| Compound | System | Functional | Remark | Result |
|---|---|---|---|---|
| cleavage of the Sc–O bond by H$_{2}$O$_{2}$ (O–O bond retained) in water for the Sc(OH)F(H$_{2}$O)-OSc(OH)$_{2}$(H$_{2}$O) cluster model of Sc$_{2}$O$_{3}$ | alternative path (not the lowest found) with the incoming ligand adding to the metal first, 3 extra explicit waters, 1 M etchant | LC-ωPBE-D3(BJ)/SMD//B3LYP-D4 | this method missed its lab check; a structure keeps a stray imaginary mode; the metal has fewer neighbors than in many solids, so may react far more easily than its film; the metal may hold too few waters; ωB97M-V's barriers on metals are below measured ones; forms with a further bridge, which can be much lower, were left out | activation free energy at 25 °C (largest rise from the reactants or any earlier minimum) 44.1 kJ/mol |
| aqueous-phase Si–N bond breaking by NH$_{3}$ in silicon nitride modeled by the Si(NHSiH$_{3}$)$_{3}$-NH$_{2}$ cluster | 3 extra explicit H2O, [etchant] = 1 M, associative pathway | ωB97M-V/C-PCM//B3LYP-D4 | this method missed its lab check; ωB97M-V's Si-N barriers are far below those from measured etch rates | activation free energy at 25 °C (largest rise from the reactants or any earlier minimum) 78.5 kJ/mol; log10 of the pseudo-first-order Eyring rate constant per bond in s⁻¹ at 25 °C and 1 mol/L etchant -1.0 |
| reaction of the OH⁻ anion with Si(OH)$_{2}$F–OSiH$_{3}$ (model compound for SiO$_{2}$) that cleaves the Si–O linkage in water | 6 additional explicit waters, etchant concentration 1 mol/L, associative mechanism, alternative to the lowest-energy path located | ωB97M-V/C-PCM//B3LYP-D4 | this method missed its lab check | activation free energy at 25 °C (largest rise from the reactants or any earlier minimum) 55.5 kJ/mol |
| aqueous cleavage of the Si-O bond of Si-OH at a corner of the cage Si4O6, whose other corners bear H (a cluster model of SiO2) by OH⁻ | 3 extra explicit H2O, [etchant] = 1 M, associative pathway | ωB97M-V/SMD//B3LYP-D4 | this method missed its lab check | activation free energy at 25 °C (largest rise from the reactants or any earlier minimum) 64.1 kJ/mol; log10 of the pseudo-first-order Eyring rate constant per bond in s⁻¹ at 25 °C and 1 mol/L etchant 1.6; log10 of the dilute-limit bimolecular TST rate constant per bond in M⁻¹ s⁻¹ at 25 °C 7.8 |
| aqueous cleavage of the B-N bond of B(NH$_{2}$)$_{2}$-NHB(NH$_{2}$)$_{2}$ (a cluster model of boron nitride) by water | pure water, 3 explicit water molecules added, associative alternative to the lowest pathway identified | ωB97M-V/SMD//B3LYP-D4 | this method missed its lab check | activation free energy at 25 °C (largest rise from the reactants or any earlier minimum) 101.6 kJ/mol |
| O-O-bond-conserving cleavage of the Si-N bond of Si(NHSiH$_{3}$)$_{2}$(OH)-NHSiH$_{3}$ by H$_{2}$O$_{2}$ in water (cluster model of silicon nitride) | 3 extra explicit H2O, [etchant] = 1 M, associative pathway | ωB97M-V/C-PCM//B3LYP-D4 | this method missed its lab check; ωB97M-V's Si-N barriers are far below those from measured etch rates | activation free energy at 25 °C (largest rise from the reactants or any earlier minimum) 96.5 kJ/mol; log10 of the pseudo-first-order Eyring rate constant per bond in s⁻¹ at 25 °C and 1 mol/L etchant -4.1 |
| aqueous-phase scission of the germanium–oxygen bond in Ge(OH)$_{3}$-OGe(OH)$_{3}$ (a molecular model for GeO$_{2}$) by H$_{3}$PO$_{4}$ | no additional explicit waters, 1 M etchant, associative pathway | PBE0-D3(BJ)/SMD//B3LYP-D4 | this method missed its lab check | activation free energy at 25 °C (largest rise from the reactants or any earlier minimum) 41.6 kJ/mol; log10 of the pseudo-first-order Eyring rate constant per bond in s⁻¹ at 25 °C and 1 mol/L etchant 5.5 |
| the aqueous cleavage of the Si-Ge bond of Si(GeH3)(OH)2-GeH3 (a cluster model of SiGe) by HF | 2 further explicit waters, etchant at 1 mol/L, associative path | r²SCAN-D4/SMD//B3LYP-D4 | this method missed its lab check; ωB97M-V's barriers for Ge and SiGe are far above those from measured etch rates | activation free energy at 25 °C (largest rise from the reactants or any earlier minimum) 56.7 kJ/mol; log10 of the pseudo-first-order Eyring rate constant per bond in s⁻¹ at 25 °C and 1 mol/L etchant 2.9 |
| the aqueous cleavage of the Ge-O bond of GeH(SiH3)2-OH (a cluster model of SiGe) by water | 3 further explicit waters, in pure water, associative path | PBE0-D3(BJ)/SMD//B3LYP-D4 | this method missed its lab check | activation free energy at 25 °C (largest rise from the reactants or any earlier minimum) 100.5 kJ/mol; log10(k$_{Eyring}$/s⁻¹) per bond at 25 °C in pure water -4.8 |
| the aqueous cleavage of the Si-N bond of Si(NHSiH3)F2-NHSiH3 (a cluster model of silicon nitride) by HF with HCl | 3 further explicit waters, etchant at 1 mol/L, its parts already together, associative path | PBE0-D3(BJ)/SMD//B3LYP-D4 | this method missed its lab check; ωB97M-V's Si-N barriers are far below those from measured etch rates | activation free energy at 25 °C (largest rise from the reactants or any earlier minimum) 54.0 kJ/mol; log10(k$_{Eyring}$/s⁻¹) per bond at 25 °C with 1 mol/L pre-associated etchant 3.3 |
| Si–Si bond oxidation in SiH(SiH$_{3}$)$_{2}$-SiH$_{3}$ (Si cluster model) by aqueous HO$_{2}$⁻ | additional explicit waters: none, etchant: 1 mol/L, oxidation mechanism: stepwise | ωB97M-V/SMD//B3LYP-D4 | this method missed its lab check; with so few waters the barrier may be far off | activation free energy at 25 °C (largest rise from the reactants or any earlier minimum) 27.7 kJ/mol; log10 of the pseudo-first-order Eyring rate constant per bond in s⁻¹ at 25 °C and 1 mol/L etchant 7.9 |
| breaking of the Ge-O bond in a cluster model of SiGe oxide, Ge(OH)$_{3}$-OSiH$_{3}$, on reaction with H$_{3}$PO$_{4}$ in the aqueous phase | 6 additional explicit waters, etchant concentration 1 mol/L, associative mechanism, alternative to the lowest-energy path located | LC-ωPBE-D3(BJ)/SMD//B3LYP-D4 | this method missed its lab check | activation free energy at 25 °C (largest rise from the reactants or any earlier minimum) 54.0 kJ/mol |
| Si–O bond hydrolysis of Si(SiH$_{3}$)$_{3}$–OH (Si cluster model) in water | 3 further explicit waters, in pure water, a second alternative to the lowest path found, associative path | ωB97M-V/C-PCM//B3LYP-D4 | this method missed its lab check | activation free energy at 25 °C (largest rise from the reactants or any earlier minimum) 110.9 kJ/mol |
| aqueous-phase scission of the silicon–oxygen bond in SiH(GeH$_{3}$)$_{2}$-OH (a molecular model for SiGe) by HF | 3 extra explicit H2O, [etchant] = 1 M, associative pathway | r²SCAN-D4/SMD//B3LYP-D4 | this method missed its lab check | activation free energy at 25 °C (largest rise from the reactants or any earlier minimum) 49.9 kJ/mol; log10 of the pseudo-first-order Eyring rate constant per bond in s⁻¹ at 25 °C and 1 mol/L etchant 4.0 |
| the aqueous cleavage of the Ge-Ge bond of GeH2(OH)-GeH3 (a cluster model of germanium) by water (helped by H3PO4) | 3 further explicit waters, etchant at 1 mol/L, direct path with no adduct | ωB97M-V/SMD//B3LYP-D4 | this method missed its lab check; ωB97M-V's barriers for Ge and SiGe are far above those from measured etch rates | activation free energy at 25 °C (largest rise from the reactants or any earlier minimum) 154.5 kJ/mol; log10 of the pseudo-first-order Eyring rate constant per bond in s⁻¹ at 25 °C and 1 mol/L etchant -14.3; log10 of the dilute-limit bimolecular TST rate constant per bond in M⁻¹ s⁻¹ at 25 °C -14.3 |
| Si–O bond hydrolysis of SiH$_{2}$(SiH$_{3}$)–OH (Si cluster model) in water | 3 additional explicit water molecules, pure water, associative mechanism | ωB97M-V/SMD//B3LYP-D4 | this method missed its lab check | activation free energy at 25 °C (largest rise from the reactants or any earlier minimum) 95.7 kJ/mol; log10(k$_{Eyring}$/s⁻¹) per bond at 25 °C in pure water -4.0 |
| aqueous-phase scission of the vanadium–oxygen bond in VO(OH)$_{2}$-OVO(OH)$_{2}$ (a molecular model for V$_{2}$O$_{5}$) by HF | alternative path (not the lowest found) with the incoming ligand adding to the metal first, 3 extra explicit waters, 1 M etchant | ωB97M-V/SMD//B3LYP-D4 | this method missed its lab check; the metal has fewer neighbors than in many solids, so may react far more easily than its film; the metal may hold too few waters; ωB97M-V's barriers on metals are below measured ones; forms with a further bridge, which can be much lower, were left out | activation free energy at 25 °C (largest rise from the reactants or any earlier minimum) 55.9 kJ/mol |
| GeH$_{2}$(SiH$_{3}$)-H + CH3CO3H + HF in water, oxidation at the Ge-H bond (cluster model of SiGe) | +3 explicit H2O, [preassociated etchant] = 1 M, one-step oxidation | ωB97M-V/C-PCM//B3LYP-D4 | this method missed its lab check; B3LYP-D4 and ωB97M-V disagree, so the saddle may be misplaced; probably too high, as this functional overestimates saddles with a long O-O bond; ωB97M-V's barriers for Ge and SiGe are far above those from measured etch rates | activation free energy at 25 °C (largest rise from the reactants or any earlier minimum) 136.1 kJ/mol; log10(k$_{Eyring}$/s⁻¹) per bond at 25 °C with 1 mol/L pre-associated etchant -11.0 |
| Si–Si bond rupture in aqueous medium with HF as the etching species (silicon represented by the cluster SiF$_{3}$–SiH$_{2}$OH) | 3 extra explicit H2O, [etchant] = 1 M, associative pathway | ωB97M-V/SMD//B3LYP-D4 | this method missed its lab check | Δ‡G at 25 °C (greatest increase from the reactants or any preceding local minimum, counting those off the path) 83.1 kJ/mol; log10 of the pseudo-first-order Eyring rate constant per bond in s⁻¹ at 25 °C and 1 mol/L etchant -1.8; log10 of the dilute-limit bimolecular TST rate constant per bond in M⁻¹ s⁻¹ at 25 °C -1.3 |
| reaction of NH$_{2}$OH, via its O atom, with the SiO$_{2}$ cluster model Si(OSiH$_{3}$)$_{2}$F-OSiH$_{3}$ that breaks the Si–O bond in aqueous solution | 3 extra explicit H2O, [etchant] = 1 M, associative pathway | r²SCAN-D4/SMD//B3LYP-D4 | this method missed its lab check | activation free energy at 25 °C (largest rise from the reactants or any earlier minimum) 71.1 kJ/mol; log10 of the pseudo-first-order Eyring rate constant per bond in s⁻¹ at 25 °C and 1 mol/L etchant 0.3 |
| Si-Si bond oxidation by peracetic acid in water (Si cluster model Si(OH)$_{3}$-SiH$_{2}$OH) | 3 additional explicit water molecules, 1 M etchant, stepwise oxidation | ωB97M-V/C-PCM//B3LYP-D4 | this method missed its lab check; a lower path may exist | activation free energy at 25 °C (largest rise from the reactants or any earlier minimum) 98.2 kJ/mol; log10 of the pseudo-first-order Eyring rate constant per bond in s⁻¹ at 25 °C and 1 mol/L etchant -4.4 |
| Si-Ge bond breaking by HF(aq) plus H$_{3}$O⁺(aq) in SiGe modeled as a SiH(GeH$_{3}$)(OH)-GeH$_{3}$ cluster | with 3 extra water molecules treated explicitly, 1 mol L⁻¹ preassembled etchant, via an associative pathway | ωB97M-V/SMD//B3LYP-D4 | this method missed its lab check; ωB97M-V's barriers for Ge and SiGe are far above those from measured etch rates | activation free energy at 25 °C (largest rise from the reactants or any earlier minimum) 90.5 kJ/mol; log10(k$_{Eyring}$/s⁻¹) per bond at 25 °C with 1 mol/L pre-associated etchant -3.1 |
| Ge(OH)F$_{2}$-GeH$_{3}$ + F⁻ reaction in water (Ge-Ge cleavage, Ge cluster model) | 3 extra explicit H2O, [etchant] = 1 M, associative pathway | r²SCAN-D4/SMD//B3LYP-D4 | this method missed its lab check; B3LYP-D4 and ωB97M-V disagree, so the saddle may be misplaced; ωB97M-V's barriers for Ge and SiGe are far above those from measured etch rates | activation free energy at 25 °C (largest rise from the reactants or any earlier minimum) 127.7 kJ/mol; log10 of the pseudo-first-order Eyring rate constant per bond in s⁻¹ at 25 °C and 1 mol/L etchant -9.6 |
| oxidative attack of peroxyacetic acid on the Si-C bond of Si(OSiH$_{3}$)(OH)$_{2}$-CH$_{3}$ (a low-k organosilicate cluster model) in aqueous solution | 3 additional explicit water molecules, 1 M etchant, stepwise oxidation | ωB97M-V/C-PCM//B3LYP-D4 | this method missed its lab check; B3LYP-D4 and ωB97M-V disagree, so the saddle may be misplaced; probably too high, as this functional overestimates saddles with a long O-O bond | activation free energy at 25 °C (largest rise from the reactants or any earlier minimum) 168.9 kJ/mol; log10 of the pseudo-first-order Eyring rate constant per bond in s⁻¹ at 25 °C and 1 mol/L etchant -16.8 |